Ziman's formula (on r2SCAN's electron-phonon coupling, with PBEsol's spin-orbit correction) predicts that Hf$_3$C$_2$N (P-3m1, No. 164) (spin-orbit: if heavy) has a (1/ρ)(dρ/dT) of the phonon-limited resistivity at 300 K in r2SCAN with any SOC correction of 0.480 % per K. linear response in r2SCAN gives Li3Sc5S8 (R-3m) an electron-phonon coupling constant λ of 0.23. DD-RSH-CAM with spin-orbit coupling gives the magnesium cadmium zinc selenide MgCdZn$_2$Se$_4$ (I-4, No. 82) a theoretical bandgap difference (lowest direct − fundamental, DD-RSH-CAM) of 0.00 eV. DFT-r2SCAN gives the scandium titanium nitride Sc$_2$TiN$_3$ (I4/mmm, No. 139) a r2SCAN Fermi-surface spread of the superconducting gap Δ$_k$, including any spin-orbit correction of 319 %, an intrinsic London penetration depth from r²SCAN, with any correction for spin-orbit coupling of 47 nm, an intrinsic coherence length ξ$_0$ of 506 nm, a r2SCAN λ⟨ω²⟩ with spin-orbit correction where applied of 841 meV² and a logarithmic moment ω$_{log}$ of the Eliashberg spectral function at the r2SCAN level, after any spin-orbit correction of 34.7 meV. DFT-r2SCAN gives antiperovskite MgNi$_3$C an average volume per atom of 10.8 Å^3/atom. DFT-r2SCAN gives the Ca-Mg-Ag compound Ca$_6$MgAg$_2$ (Immm, No. 71) an average volume per atom of 32.9 Å^3/atom. When Bi2TeSe2 (R-3m) is measured, the thermal conductivity is 1.45 W/(m K) (total, n-type). Boltzmann equation in r2SCAN+rVV10 gives tetradymite-type Bi$_2$TeSe$_2$ a coherence fraction κ$_C$/(κ$_P$ + κ$_C$) at 300 K from r2SCAN BTE calculations of 7.02 %, a r2SCAN Boltzmann-transport lattice thermal conductivity anisotropy (highest/lowest direction) at 300 K of 2.75, a minimum over directions of the lattice thermal conductivity κ$_l$ at 300 K from r2SCAN Boltzmann transport of 0.79 W/(m·K), a ⟨Γ/ω⟩ (phonon BTE, r2SCAN, 300 K) of 3.41 % and a Tr(κ$_L$)/3 at 300 K from DFT (r2SCAN) and the Boltzmann transport equation of 1.71 W/(m·K). DFT-r2SCAN predicts that the Fe-Zn compound Fe$_4$Zn (Fmmm, No. 69) (remark: the magnetic order is undecided) has a net magnetic moment μ of 2.11 Bohr magnetons per atom. r2SCAN+rVV10 gives bismuth tellurobromide (BiTeBr) (Pmmn, No. 59) a G of 9 GPa and a modulus of elasticity of 23 GPa. DFT-HSE06 gives the lanthanum magnesium manganese oxide La$_2$MgMnO$_6$ (P2$_1$/c, No. 14) a theoretical smallest valence-to-conduction band separation at the same k-point of 4.10 eV. r2SCAN+rVV10 predicts that a (100)-oriented surface of holmium platinum antimonide HoPtSb (F-43m, No. 216) (remark: may be polar) has a surface energy of 1.56 J m⁻². r2SCAN with independent particles and HSE06's gap predicts that the indium aluminum nitride InAl$_2$N$_3$ (Cmc2$_1$, No. 36) has a V-number of 26.3, a polarization anisotropy of the absorption onset of 0.08 eV, a high-frequency dielectric constant ε$_∞$ in the independent-particle approximation of 4.64, a maximum theoretical power conversion efficiency (PCE) of a solar absorber layer 500 nm thick of 0.4 % and an absorption coefficient at 589 nm of 0.00 per μm. first-order quasi-harmonic phonons in HSE06 (with r2SCAN's k-mesh correction) predicts that the hafnium zirconium carbide HfZr$_2$C$_2$ (C2/m, No. 12) has a HSE06 equilibrium volume at 300 K with phonon contributions of 15.44 Å^3/atom and an absolute ratio of negative- to positive-Grüneisen mode contributions to thermal expansion at 300 K (HSE06) of 0.00 %. In the lab, Zn5In2S8 (hexagonal) shows a band gap of 2.84 eV. DFT-HSE06 predicts that the zinc indium sulfide Zn$_5$In$_2$S$_8$ (I-4m2, No. 119) has a theoretical bandgap of 2.64 eV. r2SCAN with independent particles and r2SCANh's gap, at 2000 nm gives Ag$_2$HgGeTeS$_3$ (Cm, No. 8) (gap: own, wavelength: 2000, thickness: 500) a refractive index n at 2000 nm (below the direct band gap) of 2.89 and a refractive-index anisotropy Δn at 2000 nm (when below the direct energy gap) of 0.133. DFT-r2SCAN predicts that the (110) surface of NaIr4Sb12 (Im-3) has a surface energy of 0.93 J m⁻². AMSET without the carriers' screening of phonons (r2SCAN's bands fitted to HSE06's, with spin-orbit coupling) gives Hg$_2$Zn$_2$TeS$_3$ (C2, No. 5) a hole mobility at 600 K (AMSET) of 12 cm²/(V s), a p-type PF_max (AMSET, 600 K) of 7.5 μW/(cm K²), a S (AMSET, p = 10¹⁹ cm⁻³, T = 600 K) of 351 μV/K, a peak p-type ZT at 600 K with an assumed lattice thermal conductivity of 0.28, a hole mobility μ$_h$ at 600 K along the second-highest-mobility axis (AMSET) of 10 cm²/(V s) and a Fröhlich scattering rate for holes in the pristine material at 600 K of 218.1 per ps. Boltzmann equation in r2SCAN predicts that Zn$_3$TeS$_2$ (Cc, No. 9) has a coherence fraction κ$_C$/(κ$_P$ + κ$_C$) at 300 K from r2SCAN BTE calculations of 1.25 %, a r2SCAN anisotropy ratio (max/min) of the lattice thermal conductivity κ$_L$ at 300 K of 1.2, a lattice thermal conductivity along the least conductive direction at 300 K (r2SCAN) of 12.53 W/(m·K), a r2SCAN average phonon linewidth-to-frequency ratio at 300 K of 1.7 % and a Tr(κ$_L$)/3 at 300 K from DFT (r2SCAN) and the Boltzmann transport equation of 13.65 W/(m·K). r2SCAN+rVV10 gives Ca2La2MgTi3O12 (P1) a net magnetic moment μ of 0.00 Bohr magnetons per atom. DFT-r2SCAN predicts that the lanthanum tantalum nitride La$_3$Ta$_2$N$_6$ (I4/mmm, No. 139) has a photon-energy span of the optically clear window above the lowest-lying plasmon mode of 0.98 eV, a width of the spectral range with hyperbolic behavior of 0.76 eV, a chroma of 7, a color coordinate L* of 59, an a* (redness/greenness) of -7 and a b* component in CIE L*a*b* color space of -1. r2SCAN+U, with HSE06's ε∞ gives Ni2P2O7 (C2/m) a highest Γ-point phonon frequency including LO–TO splitting of 1261 cm-1. r2SCAN, from the Fermi surface predicts that Ti5Se4 (I4/m) has a mean plasma energy ħω_p of 1.43 eV. DFT-r2SCAN predicts that the titanium tantalum carbide Ti$_5$TaC$_6$ (C2/m, No. 12) has a ħω_p (r²SCAN) of 4.76 eV, a 300 K resistivity of 8-nm-wide square nanowires calculated with the r²SCAN functional of 34.0 μΩ-cm, an electrical resistivity due to phonon scattering at 77 K, calculated with Ziman's formula and the r2SCAN functional of 0.72 μΩ-cm, a Drude scattering time τ at 300 K of 16.2 fs, a temperature coefficient of resistivity (TCR) due to electron-phonon scattering at 300 K, calculated with r2SCAN of 0.524 % per K and a r2SCAN electrical resistivity anisotropy ratio (max/min) of 1.04. Boltzmann equation in r2SCAN+U gives Mg3MnO4 (I4/mmm) (remark: without scattering by spins) a lattice thermal conductivity anisotropy κ$_{max}$/κ$_{min}$ at 300 K (r2SCAN+U, BTE) of 1.04, a smallest principal value of the lattice thermal conductivity tensor at 300 K from the Boltzmann transport equation with r²SCAN+U of 19.59 W/(m·K), a directionally averaged κ$_L$ at 300 K (BTE, r2SCAN+U) of 20.12 W/(m·K) and a r2SCAN+U direction-averaged lattice thermal conductivity κ$_L$ for 20 nm grains at 300 K of 6.37 W/(m·K). DFT-r2SCAN predicts that a (211)-oriented surface of magnesium zinc selenide MgZn$_3$Se$_4$ (P-43m, No. 215) has a surface energy of 0.65 J m⁻². DD-r2SCANH with spin-orbit coupling gives Sn3GeO8 (Immm) a theoretical bandgap of 3.99 eV. Boltzmann equation in r2SCAN gives CuInSiS$_4$ (I-4, No. 82) a coherence fraction κ$_C$/(κ$_P$ + κ$_C$) at 300 K from r2SCAN BTE calculations of 1.14 %, a r2SCAN Boltzmann-transport lattice thermal conductivity anisotropy (highest/lowest direction) at 300 K of 1.39, a minimum over directions of the lattice thermal conductivity κ$_l$ at 300 K from r2SCAN Boltzmann transport of 6.94 W/(m·K), a ⟨Γ/ω⟩ (phonon BTE, r2SCAN, 300 K) of 2.85 % and a lattice thermal conductivity (κ$_{xx}$ + κ$_{yy}$ + κ$_{zz}$)/3 at 300 K in r2SCAN of 7.84 W/(m·K). DFT-r2SCAN gives the magnesium cadmium oxide MgCd$_2$O$_3$ (Cmc2$_1$, No. 36) a heat of formation of -1.74 eV atom⁻¹. When C (diamond, Fd-3m) is measured, the ionisation energy is 6.02 eV (single crystal, photoelectric threshold, type IIb, photoemission). DFT-r2SCAN gives a (311)-oriented surface of carbon (C) (Fd-3m, No. 227) an ionization potential (IP) of 6.20 eV. r2SCAN+rVV10 predicts that Ra2Mn2Sb2O (P63/mmc) has an average volume per atom of 28.7 Å^3/atom. r2SCAN+rVV10 predicts that orthorhombic magnesium germanium nitride has a G of 91 GPa and a modulus of elasticity of 231 GPa. DFT-r2SCAN predicts that the Ti-V-In compound Ti$_2$VIn (P4/mmm, No. 123) has a heat of formation of -0.19 eV atom⁻¹.